formula & system & theory & remark & result \\
\hline
the aqueous cleavage of the Si-Si bond of SiF-Si across the dimer of a nine-atom cage cut from Si(100) and capped with H (a cluster model of silicon) by water & 3 further explicit waters, in pure water, direct path with no adduct & ωB97M-V/SMD//B3LYP-D4 & this method missed its lab check; a lower path may exist & Gibbs energy barrier at 25 °C (largest rise from the reactants or any minimum reached first) 81.9 kJ/mol; log10 of the Eyring rate per bond in s⁻¹ (25 °C, in pure water) -1.6 \\
aqueous cleavage of the B-O bond of [B(OH)F2-OSiH3]⁻ (a cluster model of borosilicate glass) by F⁻ & explicit solvation by 3 extra waters, 1 molar etchant, dissociative channel & ωB97M-V/C-PCM//B3LYP-D4 & this method missed its lab check; continuum solvation is poor at so high a charge & Gibbs energy barrier at 25 °C (largest rise from the reactants or any minimum reached first) 132.6 kJ/mol; log10 of the Eyring rate per bond in s⁻¹ (25 °C, 1 mol/L of etchant) -10.4 \\
Si–Ge bond cleavage in SiF3-GeH3 (a cluster model of SiGe) by OH⁻ in aqueous solution & 1 M etchant, 3 more waters treated explicitly, associative channel & DLPNO-CCSD(T)/CBS//B3LYP-D4 plus ωB97M-V/SMD solvation & this method missed its lab check; ωB97M-V's barriers for Ge and SiGe are far above those from measured etch rates & Gibbs energy barrier at 25 °C (largest rise from the reactants or any minimum reached first) 46.9 kJ/mol; log10 of the Eyring rate per bond in s⁻¹ (25 °C, 1 mol/L of etchant) 4.6 \\
the aqueous cleavage of the Si-N bond of Si(NH2)(OH)2-NH2 (a cluster model of silicon nitride) by HF & 3 further explicit waters, etchant at 1 mol/L, an alternative to the lowest path found, associative path & ωB97M-V/C-PCM//B3LYP-D4 & this method missed its lab check; ωB97M-V's Si-N barriers are far below those from measured etch rates & Gibbs energy barrier at 25 °C (largest rise from the reactants or any minimum reached first) 33.2 kJ/mol \\
the aqueous oxidation of the Si-Si bond of SiH2(OH)-Si(SiH3)(GeH3)2 (a cluster model of SiGe) by HO2⁻ & 3 further explicit waters, etchant at 1 mol/L, multistep oxidation & LC-ωPBE-D3(BJ)/SMD//B3LYP-D4 & this method missed its lab check & Gibbs energy barrier at 25 °C (largest rise from the reactants or any minimum reached first) 54.7 kJ/mol; log10 of the Eyring rate per bond in s⁻¹ (25 °C, 1 mol/L of etchant) 3.2 \\
the aqueous cleavage of the Si-O bond of SiF3-OSi(OH)3 (a cluster model of SiO2) by H3PO4 & 3 further explicit waters, etchant at 1 mol/L, an alternative to the lowest path found, associative path & r2SCAN-D4/SMD//B3LYP-D4 & this method missed its lab check & Gibbs energy barrier at 25 °C (largest rise from the reactants or any minimum reached first) 52.8 kJ/mol \\
oxidation by aqueous peracetic acid (PAA) of the Ge–Ge bond in germanium modeled as a GeHF2–GeH3 cluster & stepwise oxidative pathway, 1 M etchant, 3 added explicit waters & r2SCAN-D4/SMD//B3LYP-D4 & this method missed its lab check; ωB97M-V's barriers for Ge and SiGe are far above those from measured etch rates & Gibbs energy barrier at 25 °C (largest rise from the reactants or any minimum reached first) 54.1 kJ/mol; log10 of the Eyring rate per bond in s⁻¹ (25 °C, 1 mol/L of etchant) 3.3 \\
aqueous cleavage of the Si-C bond of Si(OH)3-C≡CH (a cluster model of a low-k film, as made or after a plasma) by acid hydrolysis with H3O⁺ & 3 additional explicit H₂O, etchant at 1 mol L⁻¹, alternative pathway (associative) rather than the lowest found & LC-ωPBE-D3(BJ)/SMD//B3LYP-D4 & this method missed its lab check; probably too high, as the hydronium must stay beside the bond & Gibbs energy barrier at 25 °C (largest rise from the reactants or any minimum reached first) 157.9 kJ/mol \\
aqueous cleavage of the Si-Si bond of Si(SiH3)(CH3)(OH)-SiH3 (a cluster model of silicon with carbon) by HF & 3 extra explicit H2O, [etchant] = 1 M, direct, adduct-free alternative to the lowest pathway found & r2SCAN-D4/SMD//B3LYP-D4 & this method missed its lab check & Gibbs energy barrier at 25 °C (largest rise from the reactants or any minimum reached first) 91.9 kJ/mol \\
the aqueous cleavage of the Si-N bond of Si(NH2)F2-NHSiH3 (a cluster model of silicon nitride) by OH⁻ & 3 further explicit waters, etchant at 1 mol/L, associative path & LC-ωPBE-D3(BJ)/SMD//B3LYP-D4 & this method missed its lab check; ωB97M-V's Si-N barriers are far below those from measured etch rates & Gibbs energy barrier at 25 °C (largest rise from the reactants or any minimum reached first) 52.7 kJ/mol; log10 of the Eyring rate per bond in s⁻¹ (25 °C, 1 mol/L of etchant) 3.6 \\
the aqueous cleavage of the Si-H bond of SiH(SiH3)2-H (a cluster model of silicon) by OH⁻ with N(CH3)4⁺ & 3 further explicit waters, etchant at 1 mol/L, its parts already together, an alternative to the lowest path found, associative path & PBE0-D3(BJ)/SMD//B3LYP-D4 & this method missed its lab check & Gibbs energy barrier at 25 °C (largest rise from the reactants or any minimum reached first) 76.2 kJ/mol \\
the aqueous cleavage of the Ge-Si bond of Ge(GeH3)(SiH3)(OH)-SiH3 (a cluster model of SiGe) by HF & 3 further explicit waters, etchant at 1 mol/L, direct path with no adduct & r2SCAN-D4/SMD//B3LYP-D4 & this method missed its lab check; ωB97M-V's barriers for Ge and SiGe are far above those from measured etch rates & Gibbs energy barrier at 25 °C (largest rise from the reactants or any minimum reached first) 146.6 kJ/mol; log10 of the Eyring rate per bond in s⁻¹ (25 °C, 1 mol/L of etchant) -12.9 \\
silicon nitride wet-etch step in which H2O cleaves the Si-N bond of the model cluster Si(NH2)2F-N(SiH3)2 in aqueous solution & pure water, 3 explicit water molecules added, via the associative pathway & ωB97M-V/SMD//B3LYP-D4 & this method missed its lab check; probably overstates the barrier, as another protonated group would leave first; ωB97M-V's Si-N barriers are far below those from measured etch rates & Gibbs energy barrier at 25 °C (largest rise from the reactants or any minimum reached first) 72.9 kJ/mol; log10 of the Eyring rate per bond in s⁻¹ (25 °C, in pure water) 0.0 \\
hydrolytic scission of the Si–Si bond of the silicon model cluster SiH(SiH3)2-SiH3 in water with F⁻ assistance & 1 M etchant, 3 more waters treated explicitly, associative channel & ωB97M-V/SMD//B3LYP-D4 & this method missed its lab check & Gibbs energy barrier at 25 °C (largest rise from the reactants or any minimum reached first) 123.0 kJ/mol; log10 of the Eyring rate per bond in s⁻¹ (25 °C, 1 mol/L of etchant) -8.8; log10 of the second-order Eyring rate constant per bond in L mol⁻¹ s⁻¹ (25 °C, dilute limit) -8.8 \\
the aqueous cleavage of the Si-N bond of Si(NH2)3-N(SiH3)2 (a cluster model of silicon nitride) by OH⁻ & 3 further explicit waters, etchant at 1 mol/L, associative path & ωB97M-V/C-PCM//B3LYP-D4 & this method missed its lab check; ωB97M-V's Si-N barriers are far below those from measured etch rates & Gibbs energy barrier at 25 °C (largest rise from the reactants or any minimum reached first) 64.2 kJ/mol; log10 of the Eyring rate per bond in s⁻¹ (25 °C, 1 mol/L of etchant) 1.5 \\
aqueous reaction Si(NH2)3-OSiH3 + H2O (Si-O bond cleavage, silicon oxynitride cluster model) & pure water, 3 explicit water molecules added, via the associative pathway & PBE0-D3(BJ)/SMD//B3LYP-D4 & this method missed its lab check; probably overstates the barrier, as another protonated group would leave first & Gibbs energy barrier at 25 °C (largest rise from the reactants or any minimum reached first, even off the path) 76.5 kJ/mol; log10 of the Eyring rate per bond in s⁻¹ (25 °C, in pure water) -0.6 \\
aqueous cleavage of the Si-O bond of Si(CH3)-O at a corner of the cage Si4O6, whose other corners bear H (a cluster model of a low-k organosilicate) by OH⁻ & 3 extra explicit H2O, [etchant] = 1 M, direct, adduct-free alternative to the lowest pathway found & ωB97M-V/C-PCM//B3LYP-D4 & this method missed its lab check & Gibbs energy barrier at 25 °C (largest rise from the reactants or any minimum reached first) 72.5 kJ/mol \\
OH⁻ attack on GeH2(SiH3)–H (molecular model of SiGe) in water with rupture of the Ge–H bond & direct reaction in 1 M etchant without forming an adduct, 3 extra explicit solvent waters & LC-ωPBE-D3(BJ)/SMD//B3LYP-D4 & this method missed its lab check; ωB97M-V's barriers for Ge and SiGe are far above those from measured etch rates & Gibbs energy barrier at 25 °C (largest rise from the reactants or any minimum reached first) 127.3 kJ/mol; log10 of the Eyring rate per bond in s⁻¹ (25 °C, 1 mol/L of etchant) -9.5 \\
Si–O bond-breaking step in the wet etching of SiO2 (modeled by the Si(OH)2F-OSi(OH)3 cluster) by CH3COOH(aq) & 1 M etchant, 3 more waters treated explicitly, associative channel & PBE0-D3(BJ)/SMD//B3LYP-D4 & this method missed its lab check & Gibbs energy barrier at 25 °C (largest rise from the reactants or any minimum reached first) 77.5 kJ/mol; log10 of the Eyring rate per bond in s⁻¹ (25 °C, 1 mol/L of etchant) -0.8 \\
the aqueous cleavage of the Ge-O bond of GeF3-OSiH3 (a cluster model of SiGe's oxide) by HF & 3 further explicit waters, etchant at 1 mol/L, a second alternative to the lowest path found, associative path & ωB97M-V/SMD//B3LYP-D4 & this method missed its lab check; rough, as a constrained structure stands in for a saddle & Gibbs energy barrier at 25 °C (largest rise from the reactants or any minimum reached first) 44.6 kJ/mol \\
acidic Si–N hydrolysis (cluster: Si(OH)3-NHCH3, model for: SiCN, etchant: aq. H3O⁺) & 1 M etchant, 3 more waters treated explicitly, associative channel & DLPNO-CCSD(T)/CBS//B3LYP-D4 plus ωB97M-V/SMD solvation & this method missed its lab check; ωB97M-V's Si-N barriers are far below those from measured etch rates & Gibbs energy barrier at 25 °C (largest rise from the reactants or any minimum reached first) 39.6 kJ/mol; log10 of the Eyring rate per bond in s⁻¹ (25 °C, 1 mol/L of etchant) 5.8 \\
Si–Ge bond cleavage in Si(GeH3)3-GeH3 (a cluster model of SiGe) by OH⁻ in aqueous solution & 3 extra explicit H2O, [etchant] = 1 M, direct, adduct-free alternative to the lowest pathway found & ωB97M-V/C-PCM//B3LYP-D4 & this method missed its lab check; ωB97M-V's barriers for Ge and SiGe are far above those from measured etch rates & Gibbs energy barrier at 25 °C (largest rise from the reactants or any minimum reached first) 60.2 kJ/mol \\
aqueous-phase scission of the germanium–tin bond in GeF3-SnH3 (a molecular model for GeSn) by the F⁻ ion & 1 M etchant, 3 more waters treated explicitly, associative channel & LC-ωPBE-D3(BJ)/SMD//B3LYP-D4 & this method missed its lab check & Gibbs energy barrier at 25 °C (largest rise from the reactants or any minimum reached first) 131.4 kJ/mol; log10 of the Eyring rate per bond in s⁻¹ (25 °C, 1 mol/L of etchant) -10.2 \\
Si–O bond cleavage in Si(OSiH3)(OH)2-OH (a cluster model of SiO2) by HF2⁻ in aqueous solution & 1 M etchant, 3 more waters treated explicitly, associative channel & r2SCAN-D4/SMD//B3LYP-D4 & this method missed its lab check & Gibbs energy barrier at 25 °C (largest rise from the reactants or any minimum reached first) 43.9 kJ/mol; log10 of the Eyring rate per bond in s⁻¹ (25 °C, 1 mol/L of etchant) 5.1 \\
aqueous-phase scission of the vanadium–oxygen bond in VO(OH)2-OVO(OH)2 (a molecular model for V2O5) by HCl & 1 M preassembled etchant plus 3 more explicit water molecules, initial binding of the incoming ligand at the metal, not the lowest channel identified & ωB97M-V/C-PCM//B3LYP-D4 & this method missed its lab check; the metal has fewer neighbors than in many solids, so may react far more easily than its film; the metal may hold too few waters; ωB97M-V's barriers on metals are below measured ones; forms with a further bridge, which can be much lower, were left out & Gibbs energy barrier at 25 °C (largest rise from the reactants or any minimum reached first) 97.8 kJ/mol \\
aqueous-phase scission of the yttrium–oxygen bond in YCl2(H2O)-OY(OH)2(H2O) (a molecular model for Y2O3) by HCl & 1 M preassembled etchant plus 3 more explicit water molecules, initial binding of the incoming ligand at the metal, not the lowest channel identified & r2SCAN-D4/SMD//B3LYP-D4 & this method missed its lab check; the metal has fewer neighbors than in many solids, so may react far more easily than its film; the metal may hold too few waters; ωB97M-V's barriers on metals are below measured ones; forms with a further bridge, which can be much lower, were left out & Gibbs energy barrier at 25 °C (largest rise from the reactants or any minimum reached first) 61.9 kJ/mol \\
SiH(GeH3)2-H + H2O2 reaction (aqueous Si-H oxidation, cluster model of SiGe) & concerted oxidation pathway, an alternative to the lowest one located, 3 additional explicit waters, etchant concentration 1 mol/L & r2SCAN-D4/SMD//B3LYP-D4 & this method missed its lab check; a closed shell was kept, though an open one is lower & Gibbs energy barrier at 25 °C (largest rise from the reactants or any minimum reached first) 102.8 kJ/mol \\
Ge–Ge scission by HF in aqueous media (germanium modeled as the GeH2F–GeH3 cluster) & 1 M etchant, 3 more waters treated explicitly, associative channel & LC-ωPBE-D3(BJ)/SMD//B3LYP-D4 & this method missed its lab check; ωB97M-V's barriers for Ge and SiGe are far above those from measured etch rates & Gibbs energy barrier at 25 °C (largest rise from the reactants or any minimum reached first) 148.8 kJ/mol; log10 of the Eyring rate per bond in s⁻¹ (25 °C, 1 mol/L of etchant) -13.3 \\
the aqueous cleavage of the Ge-H bond of Ge(OH)3-H by OH⁻ & 3 further explicit waters, etchant at 1 mol/L, associative path & r2SCAN-D4/SMD//B3LYP-D4 & this method missed its lab check; ωB97M-V's barriers for Ge and SiGe are far above those from measured etch rates & Gibbs energy barrier at 25 °C (largest rise from the reactants or any minimum reached first) 80.6 kJ/mol; log10 of the Eyring rate per bond in s⁻¹ (25 °C, 1 mol/L of etchant) -1.3 \\
the aqueous cleavage of the Ga-As bond of Ga(OH)2(H2O)-AsH2 (a cluster model of GaAs) by H3PO4 & 4 further explicit waters, etchant at 1 mol/L, a path on which the metal first binds the new group & r2SCAN-D4/SMD//B3LYP-D4 & this method missed its lab check; the metal has fewer neighbors than in many solids, so may react far more easily than its film; the metal may hold too few waters; ωB97M-V's barriers on metals are below measured ones & Gibbs energy barrier at 25 °C (largest rise from the reactants or any minimum reached first) 67.6 kJ/mol; log10 of the Eyring rate per bond in s⁻¹ (25 °C, 1 mol/L of etchant) 0.9 \\
Si–N scission of a water-solvated silicon nitride cluster (Si(NH2)(OH)2-NHSiH3) by HF in combination with the H3O⁺ cation & associative reaction path, 1 M etchant as a preformed complex, 3 added explicit waters & ωB97M-V/SMD//B3LYP-D4 & this method missed its lab check; probably overstates the barrier, as another protonated group would leave first; rough, as its top isn't a saddle; ωB97M-V's Si-N barriers are far below those from measured etch rates & Gibbs energy barrier at 25 °C (largest rise from the reactants or any minimum reached first) 23.6 kJ/mol; log10 of the Eyring rate per bond in s⁻¹ (25 °C, 1 mol/L of preassociated etchant) 8.7 \\
the aqueous cleavage of the Si-O bond of Si(CH2Cl)(OH)2-OSiH3 (a cluster model of a low-k film or a silane's monolayer) by OH⁻ & 3 further explicit waters, etchant at 1 mol/L, associative path & LC-ωPBE-D3(BJ)/SMD//B3LYP-D4 & this method missed its lab check & Gibbs energy barrier at 25 °C (largest rise from the reactants or any minimum reached first) 56.8 kJ/mol; log10 of the Eyring rate per bond in s⁻¹ (25 °C, 1 mol/L of etchant) 2.8 \\